Relaxed structures from a DFT study of the reaction O-H* + SiH(NMe2)3 → O-SiH(NMe2)2* + HNMe2 (first ligand exchange) on hydroxylated monoclinic HfO2(-111), with 2.3 terminal OH, 2.3 bridging OH and 2.3 H2O per nm²

They can include metastable forms and reference structures, such as a clean host or a free molecule. Learned potentials proposed many of the starting structures, and made any amorphous part.

A slab (C4H36Hf36N2O84Si), relaxed in r2SCAN+rVV10 with the first 54 atoms held:
163
Lattice="11.8704 0 0 -4.9449 11.0328 0 0 0 30" pbc="T T F"
H 5.781 0.335 6.001
H 0.175 4.016 6.002
H 6.436 7.677 6
H 2.74 1.61 6.149
H 3.403 8.965 6.148
O 3.085 2.509 6.249
H 2.27 3.106 6.204
H 9.008 5.277 6.155
H 8.532 6.772 6.204
O 3.746 9.864 6.249
H 2.931 10.46 6.204
O -2.521 6.178 6.25
O 6.57 0.337 6.549
O 7.226 7.679 6.548
O 0.965 4.016 6.55
H 7.351 2.435 6.778
H 1.745 6.111 6.779
H -3.86 9.795 6.774
O 7.866 3.129 7.224
O 2.26 6.805 7.224
O -3.345 10.486 7.223
O 10.631 0.476 7.784
O 5.025 4.154 7.785
O -0.58 7.831 7.784
O 4.208 0.469 7.934
O -1.397 4.146 7.936
O 4.867 7.824 7.936
Hf 9.511 2.274 8.338
Hf 3.906 5.952 8.338
Hf -1.699 9.63 8.337
Hf 3.778 2.548 8.42
Hf -1.828 6.225 8.42
Hf 4.438 9.903 8.42
O 8.237 0.675 8.486
O 2.632 4.353 8.487
O -2.974 8.031 8.483
Hf 6.253 0.118 8.598
O 1.75 1.951 8.561
Hf 0.649 3.796 8.598
O 8.016 5.628 8.565
Hf 6.913 7.473 8.598
O 2.41 9.307 8.561
Hf 0.501 0.396 8.899
Hf 6.766 4.074 8.9
Hf 1.161 7.751 8.899
O 5.815 2.093 9.198
O 0.21 5.771 9.199
O 6.476 9.449 9.198
O -0.583 2.231 9.48
O 5.682 5.909 9.48
O 0.077 9.586 9.479
O 8.479 3.11 9.806
O 2.873 6.789 9.806
O -2.731 10.466 9.805
O 3.738 2.86 10.462
O -1.854 6.539 10.457
O 4.404 10.208 10.453
O 6.621 0.166 10.833
O 1.021 3.854 10.842
O 7.278 7.517 10.844
O 0.204 0.295 11.02
O 6.467 3.976 11.027
O 0.864 7.641 11.026
Hf 5.459 1.999 11.354
Hf -0.136 5.67 11.355
Hf 6.125 9.347 11.354
O 4.201 0.415 11.58
Hf -0.268 2.3 11.611
O -1.405 4.089 11.551
O 4.864 7.768 11.598
Hf 0.398 9.647 11.609
Hf 5.99 5.983 11.664
O 9.656 1.686 11.837
Hf 8.509 3.498 11.801
O 4.035 5.364 11.829
Hf 2.911 7.165 11.821
O -1.556 9.03 11.837
Hf -2.7 10.841 11.801
Hf 8.395 0.103 12.024
Hf -2.821 7.451 12.031
Hf 2.785 3.785 12.051
O 1.77 1.81 12.38
O 8.029 5.494 12.383
O 2.44 9.161 12.379
O 7.234 1.947 12.565
O 1.632 5.624 12.608
O -3.979 9.293 12.563
O 4.508 2.924 12.942
O 5.166 10.254 12.933
O -1.119 6.513 12.95
O -0.207 2.757 13.616
O 0.435 10.049 13.599
O 6.004 6.325 13.69
O 8.849 3.563 13.917
O -2.37 10.914 13.921
O 3.271 7.252 13.989
O 8.048 0.01 14.158
O 2.416 3.682 14.209
O -3.166 7.377 14.177
Hf 1.495 1.707 14.491
Hf 7.745 5.39 14.503
Hf 2.142 9.076 14.499
O 0.218 0.159 14.716
O 0.853 7.528 14.674
Hf 7.605 1.973 14.768
Hf 2.031 5.694 14.809
Hf -3.618 9.342 14.778
O 5.62 1.407 14.873
O 6.531 3.807 14.914
Hf 5.133 10.601 14.95
Hf 4.483 3.217 14.968
Hf -1.125 6.927 14.954
O 6.271 8.787 15.012
Hf -1.268 3.528 15.09
Hf -0.606 10.871 15.068
O 0.097 5.108 15.169
Hf 4.983 7.196 15.285
O 9.64 1.666 15.44
O 4.062 5.224 15.43
O -1.567 8.989 15.435
O 3.213 1.621 15.63
O -2.357 5.313 15.601
O 3.868 9.051 15.646
O 0.324 2.513 16.215
O 6.805 6.349 16.17
O 1.022 10.003 16.173
H 7.332 7.027 16.614
H 1.557 10.707 16.592
O 7.29 1.506 16.801
H 0.861 3.082 16.777
O 2.015 6.316 16.827
O -3.84 9.334 16.853
H 11.228 0.772 17.002
H 5.971 2.356 17.14
H 0.404 6.71 17.135
O -0.495 7.143 17.13
O 5.934 10.9 17.093
O 5.191 3.002 17.154
H -0.3 8.092 17.17
H 6.75 10.315 17.164
H 8.085 1.504 17.341
H 5.613 3.849 17.344
H -3.015 9.352 17.344
N 4.486 7.099 17.718
H 4.283 5.027 18.013
Si 2.709 7.206 17.969
H 2.393 8.647 17.972
H 4.779 9.167 18.026
H 5.959 5.641 18.114
H 6.242 8.192 18.2
C 4.915 5.841 18.363
C 5.167 8.224 18.395
H 1.888 4.67 18.837
H 4.816 5.913 19.451
N 2.206 6.627 19.497
H 5.018 8.173 19.482
C 1.925 5.234 19.77
H 0.955 5.127 20.272
H 2.687 4.775 20.415
H 2.368 8.504 20.409
C 2.223 7.456 20.682
H 1.273 7.376 21.225
H 3.026 7.172 21.378

A slab (C4H36Hf36N2O84Si), relaxed in r2SCAN+rVV10 with the first 54 atoms held:
163
Lattice="11.8704 0 0 -4.9449 11.0328 0 0 0 30" pbc="T T F"
H 5.781 0.335 6.001
H 0.175 4.016 6.002
H 6.436 7.677 6
H 2.74 1.61 6.149
H 3.403 8.965 6.148
O 3.085 2.509 6.249
H 2.27 3.106 6.204
H 9.008 5.277 6.155
H 8.532 6.772 6.204
O 3.746 9.864 6.249
H 2.931 10.46 6.204
O -2.521 6.178 6.25
O 6.57 0.337 6.549
O 7.226 7.679 6.548
O 0.965 4.016 6.55
H 7.351 2.435 6.778
H 1.745 6.111 6.779
H -3.86 9.795 6.774
O 7.866 3.129 7.224
O 2.26 6.805 7.224
O -3.345 10.486 7.223
O 10.631 0.476 7.784
O 5.025 4.154 7.785
O -0.58 7.831 7.784
O 4.208 0.469 7.934
O -1.397 4.146 7.936
O 4.867 7.824 7.936
Hf 9.511 2.274 8.338
Hf 3.906 5.952 8.338
Hf -1.699 9.63 8.337
Hf 3.778 2.548 8.42
Hf -1.828 6.225 8.42
Hf 4.438 9.903 8.42
O 8.237 0.675 8.486
O 2.632 4.353 8.487
O -2.974 8.031 8.483
Hf 6.253 0.118 8.598
O 1.75 1.951 8.561
Hf 0.649 3.796 8.598
O 8.016 5.628 8.565
Hf 6.913 7.473 8.598
O 2.41 9.307 8.561
Hf 0.501 0.396 8.899
Hf 6.766 4.074 8.9
Hf 1.161 7.751 8.899
O 5.815 2.093 9.198
O 0.21 5.771 9.199
O 6.476 9.449 9.198
O -0.583 2.231 9.48
O 5.682 5.909 9.48
O 0.077 9.586 9.479
O 8.479 3.11 9.806
O 2.873 6.789 9.806
O -2.731 10.466 9.805
O 3.738 2.859 10.462
O -1.857 6.534 10.458
O 4.402 10.203 10.453
O 6.622 0.166 10.834
O 1.02 3.853 10.843
O 7.276 7.515 10.844
O 0.204 0.293 11.019
O 6.467 3.977 11.026
O 0.864 7.641 11.027
Hf 5.459 1.999 11.354
Hf -0.136 5.67 11.357
Hf 6.125 9.346 11.354
O 4.203 0.414 11.58
Hf -0.266 2.296 11.608
O -1.402 4.089 11.563
O 4.864 7.768 11.608
Hf 0.398 9.647 11.61
Hf 5.989 5.981 11.668
O 9.654 1.687 11.829
Hf 8.508 3.499 11.8
O 4.034 5.365 11.827
Hf 2.911 7.165 11.822
O -1.557 9.027 11.83
Hf -2.697 10.839 11.802
Hf 8.396 0.104 12.024
Hf -2.822 7.448 12.032
Hf 2.785 3.785 12.051
O 1.774 1.807 12.376
O 8.028 5.493 12.388
O 2.438 9.159 12.384
O 7.235 1.951 12.564
O 1.63 5.626 12.609
O -3.978 9.289 12.563
O 4.509 2.928 12.939
O 5.172 10.261 12.93
O -1.115 6.524 12.953
O -0.212 2.722 13.613
O 0.427 10.037 13.601
O 5.998 6.314 13.694
O 8.847 3.566 13.92
O -2.368 10.912 13.921
O 3.255 7.247 13.996
O 8.049 0.012 14.153
O 2.415 3.674 14.206
O -3.171 7.364 14.178
Hf 1.5 1.697 14.488
Hf 7.742 5.392 14.515
Hf 2.138 9.083 14.509
O 0.225 0.149 14.734
O 0.849 7.529 14.741
Hf 7.602 1.973 14.767
Hf 2.023 5.684 14.814
Hf -3.616 9.334 14.776
O 5.618 1.41 14.862
O 6.529 3.809 14.923
Hf 5.136 10.596 14.947
Hf 4.48 3.214 14.968
Hf -1.12 6.945 14.955
O 6.268 8.78 14.998
Hf -1.269 3.516 15.075
O 0.088 5.083 15.109
Hf -0.6 10.862 15.081
Hf 4.974 7.194 15.283
O 9.64 1.658 15.441
O 4.051 5.222 15.433
O -1.566 8.979 15.412
O 3.215 1.615 15.633
O -2.362 5.305 15.636
O 3.872 9.052 15.639
O 1.058 10.047 16.15
O 0.325 2.513 16.216
O 6.797 6.361 16.181
H 7.311 7.072 16.593
H 1.585 10.761 16.563
O 7.29 1.516 16.801
H 0.876 3.081 16.765
O -3.838 9.262 16.85
O 1.95 6.237 16.855
H 11.25 0.742 17.01
H 5.964 2.36 17.145
O 5.942 10.875 17.099
O 5.18 2.997 17.158
H 0.348 6.567 17.161
O -0.618 6.838 17.185
H 6.746 10.279 17.169
H 8.088 1.504 17.337
H -3.002 9.265 17.326
H 5.59 3.848 17.356
H -1.106 6.061 17.479
N 4.422 7.086 17.703
H 2.315 8.622 17.898
H 4.231 5.013 17.999
Si 2.639 7.188 17.956
H 4.707 9.156 18.014
H 5.903 5.638 18.102
H 6.17 8.181 18.209
C 4.857 5.831 18.35
C 5.092 8.213 18.389
H 1.913 4.661 18.947
H 4.757 5.904 19.438
N 2.159 6.66 19.511
H 4.928 8.163 19.474
C 1.907 5.277 19.848
H 0.927 5.165 20.331
H 2.245 8.584 20.327
H 2.662 4.873 20.538
C 2.111 7.551 20.65
H 1.142 7.48 21.16
H 2.892 7.32 21.389

A slab (C4H36Hf36N2O84Si), relaxed in r2SCAN+rVV10 with the first 54 atoms held:
163
Lattice="11.8704 0 0 -4.9449 11.0328 0 0 0 30" pbc="T T F"
H 5.781 0.335 6.001
H 0.175 4.016 6.002
H 6.436 7.677 6
H 2.74 1.61 6.149
H 3.403 8.965 6.148
O 3.085 2.509 6.249
H 2.27 3.106 6.204
H 9.008 5.277 6.155
H 8.532 6.772 6.204
O 3.746 9.864 6.249
H 2.93 10.46 6.204
O -2.521 6.178 6.25
O 6.57 0.337 6.549
O 7.226 7.679 6.548
O 0.964 4.016 6.55
H 7.351 2.435 6.778
H 1.745 6.111 6.779
H -3.86 9.795 6.774
O 7.866 3.129 7.224
O 2.26 6.805 7.224
O -3.345 10.486 7.223
O 10.631 0.476 7.784
O 5.026 4.154 7.785
O -0.58 7.831 7.784
O 4.208 0.469 7.934
O -1.398 4.146 7.936
O 4.867 7.824 7.936
Hf 9.511 2.274 8.338
Hf 3.906 5.952 8.338
Hf -1.699 9.63 8.337
Hf 3.778 2.548 8.42
Hf -1.828 6.225 8.42
Hf 4.438 9.903 8.42
O 8.237 0.675 8.486
O 2.632 4.353 8.487
O -2.974 8.031 8.483
Hf 6.253 0.118 8.598
O 1.75 1.951 8.561
Hf 0.649 3.796 8.598
O 8.016 5.628 8.565
Hf 6.913 7.473 8.598
O 2.41 9.307 8.561
Hf 0.501 0.396 8.9
Hf 6.766 4.074 8.9
Hf 1.161 7.751 8.899
O 5.815 2.093 9.198
O 0.21 5.771 9.199
O 6.476 9.449 9.198
O -0.583 2.231 9.48
O 5.682 5.909 9.48
O 0.077 9.586 9.479
O 8.479 3.11 9.806
O 2.873 6.789 9.806
O -2.731 10.466 9.805
O 3.741 2.863 10.459
O -1.854 6.542 10.461
O 4.403 10.219 10.455
O 6.621 0.167 10.834
O 1.021 3.851 10.842
O 7.283 7.517 10.84
O 0.203 0.295 11.021
O 6.468 3.975 11.024
O 0.866 7.646 11.027
Hf 5.463 1.996 11.356
Hf -0.138 5.671 11.359
Hf 6.122 9.352 11.356
O 4.199 0.412 11.57
Hf -0.266 2.302 11.613
O -1.404 4.091 11.559
Hf 5.999 5.978 11.635
O 4.863 7.771 11.581
Hf 0.397 9.652 11.614
O 9.657 1.691 11.842
Hf 8.508 3.495 11.81
O 4.043 5.364 11.836
Hf 2.909 7.169 11.811
O -1.553 9.029 11.845
Hf -2.7 10.84 11.803
Hf 8.391 0.113 12.035
Hf 2.79 3.78 12.049
Hf -2.818 7.449 12.04
O 1.767 1.808 12.382
O 8.035 5.49 12.391
O 2.438 9.171 12.381
O 7.233 1.949 12.566
O 1.633 5.621 12.596
O -3.978 9.292 12.565
O 4.495 2.889 12.943
O 5.161 10.263 12.934
O -1.112 6.52 12.963
O -0.21 2.753 13.621
O 6.033 6.367 13.644
O 0.443 10.078 13.611
O 8.859 3.566 13.939
O 3.263 7.258 13.949
O -2.362 10.911 13.922
O 8.043 0.029 14.186
O 2.417 3.685 14.208
O -3.158 7.375 14.189
Hf 1.495 1.706 14.497
Hf 7.754 5.397 14.52
Hf 2.15 9.078 14.497
O 0.866 7.528 14.671
O 0.229 0.154 14.763
Hf 7.61 2 14.812
O 6.504 3.831 14.81
Hf 2.03 5.693 14.791
Hf -3.609 9.34 14.785
O 5.64 1.417 14.972
Hf 4.487 3.235 14.973
Hf -1.112 6.929 14.978
O 6.278 8.789 14.955
Hf 5.136 10.605 14.956
Hf -1.257 3.524 15.106
Hf -0.607 10.881 15.085
O 0.097 5.113 15.168
Hf 5.005 7.204 15.157
O 4.065 5.257 15.383
O 9.664 1.651 15.456
O -1.562 9 15.453
O 3.208 1.619 15.624
O -2.356 5.322 15.623
O 3.879 9.035 15.621
O 0.344 2.525 16.214
O 6.716 6.333 16.178
O 1.017 9.957 16.202
H 7.22 7.009 16.657
H 1.546 10.614 16.679
H 0.893 3.098 16.758
O 2.058 6.243 16.834
O -3.89 9.206 16.85
O 7.361 1.923 16.874
H 11.165 0.589 17.147
O 5.07 3.152 17.14
H 0.548 6.798 17.134
O -0.366 7.209 17.125
H -0.186 8.163 17.118
O 5.868 10.718 17.125
H 6.005 2.799 17.232
H 6.682 10.122 17.178
H 4.456 7.087 17.332
H 8.175 1.912 17.385
H -3.087 9.217 17.377
H 4.94 4.004 17.596
Si 3.192 6.535 17.944
H 1.842 4.124 18.117
H 3.784 9.311 18.097
H 3.09 3.004 18.708
N 3.599 5.057 18.74
H 2.203 9.735 18.774
C 2.625 3.983 18.864
C 3.117 9.146 18.943
N 2.819 7.736 19.095
H 5.266 5.896 19.702
H 3.601 9.538 19.847
H 2.144 3.987 19.853
C 4.529 5.107 19.859
H 5.063 4.154 19.953
H 0.916 7.938 20.009
C 1.89 7.456 20.172
H 1.717 6.381 20.261
H 4.02 5.302 20.814
H 2.285 7.814 21.13

A slab (C4H36Hf36N2O84Si), relaxed in r2SCAN+rVV10 with the first 54 atoms held:
163
Lattice="11.8704 0 0 -4.9449 11.0328 0 0 0 30" pbc="T T F"
H 5.781 0.335 6.001
H 0.175 4.016 6.002
H 6.436 7.677 6
H 2.74 1.61 6.149
H 3.403 8.965 6.148
O 3.085 2.509 6.249
H 2.27 3.106 6.204
H 9.008 5.277 6.155
H 8.532 6.772 6.204
O 3.746 9.864 6.249
H 2.93 10.46 6.204
O -2.521 6.178 6.25
O 6.57 0.337 6.549
O 7.226 7.679 6.548
O 0.964 4.016 6.55
H 7.351 2.435 6.778
H 1.745 6.111 6.779
H -3.86 9.795 6.774
O 7.866 3.129 7.224
O 2.26 6.805 7.224
O -3.345 10.486 7.223
O 10.631 0.476 7.784
O 5.026 4.154 7.785
O -0.58 7.831 7.784
O 4.208 0.469 7.934
O -1.398 4.146 7.936
O 4.867 7.824 7.936
Hf 9.511 2.274 8.338
Hf 3.906 5.952 8.338
Hf -1.699 9.63 8.337
Hf 3.778 2.548 8.42
Hf -1.828 6.225 8.42
Hf 4.438 9.903 8.42
O 8.237 0.675 8.486
O 2.632 4.353 8.487
O -2.974 8.031 8.483
Hf 6.253 0.118 8.598
O 1.75 1.951 8.561
Hf 0.649 3.796 8.598
O 8.016 5.628 8.565
Hf 6.913 7.473 8.598
O 2.41 9.307 8.561
Hf 0.501 0.396 8.9
Hf 6.766 4.074 8.9
Hf 1.161 7.751 8.899
O 5.815 2.093 9.198
O 0.21 5.771 9.199
O 6.476 9.449 9.198
O -0.583 2.231 9.48
O 5.682 5.909 9.48
O 0.077 9.586 9.479
O 8.479 3.11 9.806
O 2.873 6.789 9.806
O -2.731 10.466 9.805
O 3.743 2.859 10.46
O -1.865 6.534 10.459
O 4.403 10.213 10.459
O 6.622 0.162 10.843
O 1.017 3.846 10.838
O 7.281 7.518 10.838
O 0.203 0.294 11.024
O 6.471 3.974 11.022
O 0.864 7.65 11.022
Hf 5.46 1.997 11.366
Hf -0.143 5.673 11.356
Hf 6.122 9.349 11.359
O 4.204 0.416 11.591
Hf -0.261 2.297 11.615
O -1.406 4.093 11.58
Hf 6 5.976 11.618
O 4.865 7.764 11.578
Hf 0.394 9.652 11.624
O 9.655 1.677 11.841
Hf 8.511 3.483 11.806
O 4.05 5.367 11.835
Hf 2.905 7.169 11.81
O -1.563 9.042 11.82
Hf -2.702 10.847 11.806
Hf 8.393 0.095 12.044
Hf 2.794 3.781 12.044
Hf -2.817 7.463 12.041
O 1.777 1.814 12.387
O 8.029 5.485 12.394
O 2.427 9.161 12.398
O 7.235 1.939 12.575
O 1.632 5.623 12.574
O -3.979 9.295 12.569
O 4.517 2.925 12.947
O -1.099 6.592 12.939
O 5.144 10.21 12.952
O -0.225 2.714 13.61
O 6.048 6.385 13.646
O 0.421 10.023 13.634
O 8.833 3.569 13.933
O 3.26 7.238 13.944
O -2.36 10.905 13.927
O 8.046 0.006 14.196
O 2.439 3.689 14.192
O -3.181 7.367 14.194
Hf 1.481 1.707 14.51
Hf 7.76 5.386 14.506
Hf 2.149 9.07 14.527
O 0.187 0.171 14.656
Hf 7.59 1.976 14.804
Hf 2 5.656 14.794
O 0.912 7.504 14.837
Hf -3.595 9.366 14.789
O 5.611 1.414 14.915
O 6.509 3.825 14.874
O 0.017 5.103 14.93
Hf 4.475 3.233 14.997
Hf -1.127 6.914 14.966
Hf 5.143 10.599 14.98
Hf -1.267 3.522 15.079
Hf 5.005 7.192 15.117
O 6.321 8.792 15.081
Hf -0.619 10.863 15.111
O -1.544 8.938 15.433
O 9.638 1.652 15.46
O 4.037 5.319 15.483
O 3.218 1.632 15.604
O 9.485 5.318 15.636
O 3.889 8.983 15.653
O 0.363 2.628 16.191
O 1.046 10.009 16.207
O 6.647 6.3 16.253
H 0.891 3.307 16.645
H 1.562 10.719 16.63
O 7.286 1.656 16.846
O 1.68 5.416 16.846
O -3.596 10.023 16.753
H 10.978 0.774 17.143
O -0.408 6.952 17.144
H 6.854 10.473 17.111
O 5.899 10.848 17.108
H 5.882 2.539 17.21
O 5.053 3.093 17.161
H 0.407 6.353 17.176
H -0.061 7.853 17.218
H -3.051 9.487 17.337
H 8.088 1.664 17.375
H 2.488 5.423 17.365
H 5.267 3.957 17.619
H 8.008 4.744 17.796
Si 7.104 5.911 17.769
H 4.242 6.666 17.791
H 6.243 8.506 18.424
N 5.668 5.342 18.614
N 7.884 7.192 18.599
C 4.47 6.157 18.732
H 3.611 5.523 18.986
H -2.217 6.137 18.988
C 7.07 8.287 19.103
H 7.659 9.207 19.184
C -2.793 6.966 19.395
H -2.145 7.85 19.372
H 4.552 6.922 19.514
H 6.861 4.074 19.799
C 5.967 4.694 19.893
H 6.659 8.074 20.102
H 5.136 4.045 20.184
H 8.84 6.757 20.449
H 6.132 5.422 20.699
